Zr3Rh2PdAl3 (P-62m) by DFT (PBEsol) → density of electronic states g(E) within roughly 0.4 eV on either side of the Fermi level 0.511 states/eV per atom, Hill shear modulus 49.17 GPa, aggregate Young's modulus Y (VRH) 133.4 GPa, elastic stiffness coefficient c11 234.1 GPa, elastic stiffness coefficient c12 102.5 GPa, elastic stiffness coefficient c13 145.7 GPa
Hf2InN (P6_3/mmc), neutral interstitial carbon, periodic cell with 32 atoms by mTASK → density of electronic states g(E) within roughly 0.4 eV on either side of the Fermi level 0.292 states/eV per atom
Mg2Rh2Al (P4/mbm), cadmium incorporated on the magnesium sublattice, substitution level 1/12 by vdW-DF-cx → density of electronic states g(E) within roughly 0.4 eV on either side of the Fermi level 0.274 states/eV per atom
La8SbP3Te4 (R-3m), selenium incorporated on the phosphorus sublattice, substitution level 1/6 by DFT (PBEsol) → density of electronic states g(E) within roughly 0.4 eV on either side of the Fermi level 0.445 states/eV per atom
MgV4GaC2 (P-6m2) by r2SCAN meta-GGA → density of electronic states g(E) within roughly 0.4 eV on either side of the Fermi level 0.597 states/eV per atom
Pd14SnSb (P4/mmm), neutral palladium-site vacancy (site 3 of 5), periodic cell with 32 atoms by DFT (PBEsol) → density of electronic states g(E) within roughly 0.4 eV on either side of the Fermi level 1.013 states/eV per atom
HfTiMoNi (P4mm), neutral titanium-site vacancy, periodic cell with 32 atoms by HSE12 → density of electronic states g(E) within roughly 0.4 eV on either side of the Fermi level 0.512 states/eV per atom
Mg2Ir5GaB2 (P4/mbm) by HSE06 hybrid DFT → density of electronic states g(E) within roughly 0.4 eV on either side of the Fermi level 0.198 states/eV per atom
MgNiAu6 (P4/mmm), neutral magnesium antisite on the gold site (site 1 of 2), periodic cell with 32 atoms by DFT (PBEsol) → density of electronic states g(E) within roughly 0.4 eV on either side of the Fermi level 0.460 states/eV per atom
TaSn3S8 (P-3m1), Se substituting for S (site 4 of 4), 1 in 24 by r2SCAN meta-GGA → density of electronic states g(E) within roughly 0.4 eV on either side of the Fermi level 0.176 states/eV per atom
Ta2Nb4C3 (Cm), neutral niobium-site vacancy (site 3 of 4), periodic cell with 27 atoms by DFT (PBEsol) → density of electronic states g(E) within roughly 0.4 eV on either side of the Fermi level 0.498 states/eV per atom
Zr2TaRh (P4/mmm), hafnium incorporated on the tantalum sublattice, substitution level 1/8 by r²SCAN+SOC → density of electronic states g(E) within roughly 0.4 eV on either side of the Fermi level 0.835 states/eV per atom
La3RhPt2In3 (P31m), neutral In vacancy, 27-atom cell by r2SCAN meta-GGA → density of electronic states g(E) within roughly 0.4 eV on either side of the Fermi level 0.693 states/eV per atom
YScGa (Pnma) by HSE06 hybrid DFT → density of electronic states g(E) within roughly 0.4 eV on either side of the Fermi level 0.701 states/eV per atom
VMo3Ge5Si3 (Pm), neutral silicon-site vacancy (next to 2 Ge, 2 Mo and 2 V), periodic cell with 24 atoms by HSE12s → density of electronic states g(E) within roughly 0.4 eV on either side of the Fermi level 0.351 states/eV per atom
CaYRhPd (F-43m) by r2SCAN meta-GGA → density of electronic states g(E) within roughly 0.4 eV on either side of the Fermi level 0.427 states/eV per atom
MoWRu6Ge8 (R3) by HSE06 hybrid DFT → density of electronic states g(E) within roughly 0.4 eV on either side of the Fermi level 0.365 states/eV per atom
La5YAs6 (C2/m), neutral Y interstitial, 36-atom cell by r²SCAN+SOC → density of electronic states g(E) within roughly 0.4 eV on either side of the Fermi level 0.238 states/eV per atom
SrPd2Au4 (I4/mmm), neutral palladium-site vacancy, periodic cell with 28 atoms by r2SCAN meta-GGA → density of electronic states g(E) within roughly 0.4 eV on either side of the Fermi level 0.307 states/eV per atom
Cs2PdCuCl6 (I4/mmm), neutral chlorine-site vacancy (next to 1 Cu and 1 Pd), periodic cell with 30 atoms by HSE06 hybrid DFT → density of electronic states g(E) within roughly 0.4 eV on either side of the Fermi level 0.185 states/eV per atom
RhAl2 (P-62m), palladium incorporated on the rhodium sublattice (site 1 of 2), 11.1% Pd-doped by r2SCAN meta-GGA → density of electronic states g(E) within roughly 0.4 eV on either side of the Fermi level 0.268 states/eV per atom
LaRuSn3 (I4mm) by rev-vdW-DF2 → density of electronic states g(E) within roughly 0.4 eV on either side of the Fermi level 0.425 states/eV per atom
Fe5Co2Pd2Ni (P4/mmm), Mn substituting for Fe (next to 4 Co, 4 Fe and 4 Pd), 20% Mn by HISS (remark: doubtful: the cell isn't fully relaxed) → density of electronic states g(E) within roughly 0.4 eV on either side of the Fermi level 0.211 states/eV per atom, spin polarization around the Fermi energy 6.63 %, total spin moment m_s of the cell 23 μ_B, maximum atom-resolved spin moment 4.244 μ_B
YScZnIn (F-43m), neutral indium-site vacancy, periodic cell with 32 atoms by HSE06 hybrid DFT → density of electronic states g(E) within roughly 0.4 eV on either side of the Fermi level 0.584 states/eV per atom